Crystal & Case & Functional & Remark & Result \\
\hline
Sc-doped, O-deficient tetragonal ZrO$_{2}$ (P42/nmc) with Sc on 6.25% of cation sites and compensating vacancies on 1.56% of O sites & clamped to the polar phase's (111) plane at +2% biaxial strain, in its own lowest orientation, one quasi-random Zr30Sc2O63 cell & r²SCAN+rVV10 & the tetragonal cell is distorted, and is tetragonal only on average & volume per cation 34.16 Å3; in-plane film stress, averaged over the two in-plane directions (tensile > 0) 2.8 GPa \\
scandium-doped Hf$_{0.5}$Zr$_{0.5}$O$_{2}$ in the polar Pca2_1 phase, Sc on 12.5% of cation sites with compensating V_O on 3.12% of O sites & stress-free, one quasi-random Hf14Zr14Sc4O62 cell, lowest unconstrained path found for polarization reversal in 32 formula units & r²SCAN+rVV10 & - & volume per cation site at the transition state 33.29 Å3; calculated band-gap energy (at the transition state) 4.2 eV \\
GaN, layered hexagonal, buckling suppressed by constraint, Ge dopant on 6.25% and compensating V$_{cation}$ on 2.08% of cation sites & stress-free, one quasi-random Ga44Ge3N48 cell & r²SCAN+rVV10 & - & volume per cation 22.13 Å3; c/a ratio 1.432 \\
calcium-doped Hf$_{0.5}$Zr$_{0.5}$O$_{2}$ in the polar Pca2_1 phase, Ca on 3.12% of cation sites with compensating V_O on 1.56% of O sites & clamped to the polar phase's (111) plane at -1% biaxial strain, in its own lowest orientation, one quasi-random Zr16Hf15CaO63 cell & r²SCAN+rVV10 & - & volume per cation 33.32 Å3; in-plane film stress, averaged over the two in-plane directions (tensile > 0) -3.7 GPa \\